First-principles data

cubic strontium hafnate was studied in PBEsol, where its average electron effective mass equals 0.47 m_0.
Within optB88-vdW, SiO2 (silicon dioxide) [No. 33] (+1.5% [100]/[010] shear strain) is found to have an average electron effective mass of 0.55 m_0. Experimentally, SiO2 (amorphous) has an electron mass of 0.5 m_e (film, tunnelling effective mass, thermally grown thin oxide, Fowler-Nordheim tunnelling).
AuAlSe2 [No. 31] (+2.4% strain applied along the [100] axis) was studied in r2SCAN+D3(BJ) (remark: doubtful: the k-points may have missed a band edge, or a crossing of bands), where its average electron effective mass equals 0.48 m_0.
Within r²SCAN, Cd2ZnSe3 [No. 119] (+1% (001) biaxial strain) is found to have an average electron effective mass of 0.10 m_0.
K2TaNbO6 [P4/mmm] was studied in PBEsol, where its average electron effective mass equals 0.39 m_0.
Within PBEsol, CaMgFeH6 [No. 216] is found to have an average electron effective mass of 0.88 m_0.
ordered Cd0.2Mg0.8O [No. 119] (-1.6% (001) biaxial strain) was studied in LDA, where its average electron effective mass equals 0.34 m_0.
Within r2SCAN+rVV10, SrSnBr4 [No. 129] (external pressure of 3 GPa) is found to have an average electron effective mass of 0.49 m_0.
Within r2SCAN+D4, Bi2OSCl2 [P-4m2] is found to have an average electron effective mass of 0.29 m_0.
Within mBJ, AlAs (aluminum arsenide) (+4.5% [001]/[110] shear strain) is found to have an average electron effective mass of 0.36 m_0. Experimentally, unstrained AlAs (F-43m) has an electron mass of 0.35 m_e (density-of-states, approximate).
BiBr3 (bismuth tribromide) [No. 182] (-4.5% (0001) biaxial strain) was studied in r2SCAN+D3(BJ) (remark: doubtful: the result may have an error that comes from the set-up or the analysis), where its average electron effective mass equals 0.63 m_0.
h-boron nitride (ε_biax = +2% in the (0001) plane, all other strains zero) was studied in non-SCC DFTB+LJ (tight binding), where its average electron effective mass equals 0.61 m_0.
K3P [P63/mmc] (+5.4% shear strain between [1-100] and [0001]) was studied in LDA, where its average electron effective mass equals 0.14 m_0.
NaZnHBr2 [No. 47] was studied in PBE, where its average electron effective mass equals 0.68 m_0.
Within PBE+D3, Si2CO6 [No. 5] (+2.4% uniaxial deformation along [010], cell otherwise fixed) is found to have an average electron effective mass of 0.55 m_0.
Within GLLB-SC, GeSiN2O [No. 8] (ε_biax = -1.5% in the (001) plane, all other strains zero) is found to have an average electron effective mass of 0.46 m_0.
ordered Al0.5In0.5P0.5As0.5 [No. 160] (ε_biax = +1.6% in the (11-20) plane, all other strains zero) was studied in PBE, where its average electron effective mass equals 0.07 m_0.
ZnIn2Te4 [I-4] (at 6 GPa) was studied in LDA, where its average electron effective mass equals 0.28 m_0.
Within PBEsol, ScLuIn2O6 [No. 121] is found to have an average electron effective mass of 0.35 m_0.
ordered CuI0.25Cl0.75 [No. 215] (-3% (111) biaxial strain) was studied in LDA, where its average electron effective mass equals 0.20 m_0.
PbBiFeTiO6 [No. 44] (-1.5% (100) biaxial strain) was studied in r²SCAN, where its average electron effective mass equals 1.67 m_0.
kalsilite (KAlSiO4) [No. 173] (-2% (11-20) biaxial strain) was studied in PBEsol, where its average electron effective mass equals 0.49 m_0.
Within PBEsol, BeSc2P2Te [No. 187] (remark: doubtful: the gap is so narrow that the bands may be inverted) is found to have an average electron effective mass of 0.65 m_0.
RbScO2 [No. 194] was studied in r²SCAN, where its average electron effective mass equals 0.67 m_0.
Y3TlZnP4 [No. 215] was studied in LDA, where its average electron effective mass equals 0.67 m_0.
Within PBE, ordered Sn0.5Si0.5O2 [No. 9] (-0.5% strain applied along the [100] axis) is found to have an average electron effective mass of 0.75 m_0.
Ag3SnP7 [No. 11] (+3% (001) biaxial strain) was studied in r²SCAN (remark: doubtful), where its average electron effective mass equals 0.35 m_0.
Within WC, LuScO3 (lutetium scandate) [No. 156] is found to have an average electron effective mass of 0.98 m_0.
Within vdW-DF-cx, ordered Mg0.625Zn0.375S0.125Se0.875 [No. 160] is found to have an average electron effective mass of 0.16 m_0.
Within r2SCAN+rVV10, ordered Sn0.5Ge0.5S0.25Se0.75 [No. 6] (+2.25% [001]/[100] shear strain) is found to have an average electron effective mass of 0.32 m_0.
ordered MgIn0.5Al1.5O4 [No. 8] was studied in PBEsol, where its average electron effective mass equals 0.33 m_0.
Bi2FeAlO6 [No. 146] (-0.75% (0001) biaxial strain) was studied in PBE (remark: doubtful), where its average electron effective mass equals 4.13 m_0.